We ran RPBE on r²SCAN geometries on Y diffusion by exchange with a vacancy in niobium disilicide [P6_222, no. 180] (Nb sublattice, paired with V_Nb, rich limits at the elemental references or the onset of spontaneous vacancy formation, other compounds not considered) (remark: the same calculation in r2SCAN missed its lab check; an upper bound; diffusion in real samples may be far faster) and found that its activation energy of diffusion with equilibrium vacancies (Nb-rich) is 7.86 eV and its activation energy of diffusion with equilibrium vacancies (Si-rich) is 6.28 eV.
We ran PBEsol on r²SCAN geometries on Pt migration by the vacancy mechanism in IrSi [Pnma] (on Ir's site, paired with a vacancy of Ir, axes b < a < c, rich limits set by the pure elements or spontaneous vacancies, ignoring other compounds) (remark: the same calculation in r2SCAN missed its lab check; an upper bound; diffusion in real samples may be far faster) and found that its activation energy of diffusion with equilibrium vacancies (Ir-rich) is 4.92 eV and its activation energy of diffusion with equilibrium vacancies (Si-rich) is 3.47 eV.
We ran RPBE on r²SCAN geometries on Os vacancy (Va_Os) diffusion in Al1 Os1 [Pm-3m, no. 221] (self-diffusion, μ limits set by elemental reference phases or by vacancy formation energy reaching zero, no competing compounds included) (remark: the same calculation in r2SCAN missed its lab check; an upper bound; diffusion in real samples may be far faster) and found that its activation energy of diffusion with equilibrium vacancies (Os-rich) is 3.97 eV and its activation energy of diffusion with equilibrium vacancies (Al-rich) is 3.25 eV.
We ran RPBE on r²SCAN geometries on Cr migration by the vacancy mechanism in Ru2Al3 [I4/mmm] (on Ru's site, paired with a vacancy of Ru, rich limits set by the pure elements or spontaneous vacancies, ignoring other compounds) (remark: the same calculation in r2SCAN missed its lab check; an upper bound; diffusion in real samples may be far faster) and found that its activation energy of diffusion with equilibrium vacancies (Ru-rich) is 5.17 eV and its activation energy of diffusion with equilibrium vacancies (Al-rich) is 3.49 eV.
We ran optB86b-vdW on r²SCAN geometries on Re migration by the vacancy mechanism in Ta2AlC [P63/mmc] (on Al's site, paired with a vacancy of Al) (remark: the same calculation in r2SCAN missed its lab check; diffusion in real samples may be far faster) and found that its activation energy of diffusion with equilibrium vacancies (against bulk Al) is 4.20 eV.
When Ir diffusion by exchange with a vacancy in aluminium [Fm-3m, no. 225] (replacing aluminum, with an aluminum-site vacancy as its partner) is calculated with optB86b-vdW on r²SCAN geometries (remark: the same calculation in r2SCAN missed its lab check on differences between solutes), the activation energy of diffusion with equilibrium vacancies is 1.94 eV and the activation energy of diffusion at a fixed vacancy concentration is 1.42 eV.
When Co diffusion by exchange with a vacancy in hafnium(IV) carbide [Fm-3m, no. 225] (C sublattice, paired with V_C, rich limits at the elemental references or the onset of spontaneous vacancy formation, other compounds not considered) is calculated with PBEsol on r²SCAN geometries (remark: the same calculation in r2SCAN missed its lab check; a lower path may be missing; diffusion in real samples may be far faster), the activation energy of diffusion with equilibrium vacancies (Hf-rich) is 1.99 eV and the activation energy of diffusion with equilibrium vacancies (C-rich) is 3.21 eV.
We ran RPBE on r²SCAN geometries on Na diffusion by exchange with a vacancy in rhodium monosilicide [Pnma, no. 62] (substitutional on the Si site, paired with a Si vacancy, b < a < c setting, chemical potentials limited by the elemental phases or spontaneous vacancy formation, competing compounds neglected) (remark: the same calculation in r2SCAN missed its lab check; diffusion in real samples may be far faster) and found that its activation energy of diffusion with equilibrium vacancies (Rh-rich) is 1.83 eV and its activation energy of diffusion with equilibrium vacancies (Si-rich) is 3.41 eV.